First-principles data

## ferroelectric o-phase (Pca21) Hf0.5Zr0.5O2 (001) layer between two grounded N-terminated TiN (111) contacts, thickness 8 cation planes, ordered alloy, NaCl-type TiN strained to the film, abrupt single-domain model, cubic fluorite as the polarization reference, top interface with 1/2 additional O per outermost cation, polarization down (away from the top)
LDA on r2SCAN+rVV10 geometries results
remark: not checked against measurements; an electrode reconstructed; an electrode reconstructed in the reference capacitor
shift in the top-electrode electron injection barrier, referenced to the stoichiometric interface: 0.41 eV

## short-circuited Ru(0001)/HfO2(111)/Ru(0001) capacitor with a polar Pca2_1 film, 6 cation planes thick, hcp Ru strained to fit the film, abrupt single-domain model, polarization counted from cubic fluorite, with 1/2 H added for each outermost cation at its top interface, polarized toward the top interface
PBEsol on r2SCAN+rVV10 geometries results
remark: not checked against measurements
shift in the top-electrode electron injection barrier, referenced to the stoichiometric interface: -0.08 eV

## a shorted capacitor of wurtzite AlN (0001) between Ru(0001) electrodes, 8 cation planes thick, hcp Ru strained to fit the film, abrupt single-domain model, with 1/3 H added for each outermost cation at its top interface, polarized away from the top interface
PBEsol on r2SCAN+rVV10 geometries results
remark: not checked against measurements; sensitive to the k-mesh; sensitive to the k-mesh in the reference capacitor
shift in the top-electrode electron injection barrier, referenced to the stoichiometric interface: 0.05 eV

## ferroelectric o-phase (Pca21) ZrO2 (001) layer between two grounded Ti-terminated TiN (111) contacts, 8 cation planes thick, rock-salt TiN strained to fit the film, abrupt single-domain model, polarization counted from cubic fluorite, with 1/2 F added for each outermost cation at its top interface, polarized away from the top interface
RPBE on r2SCAN+rVV10 geometries results
remark: not checked against measurements; a band edge is near the Fermi level in r2SCAN+rVV10, so carriers may spill into the film; electrons in the film probably pin an interface's barrier; a band edge is near the Fermi level in r2SCAN+rVV10, so carriers may spill into the film in the reference capacitor; electrons in the film probably pin an interface's barrier in the reference capacitor
shift in the top-electrode electron injection barrier, referenced to the stoichiometric interface: -0.07 eV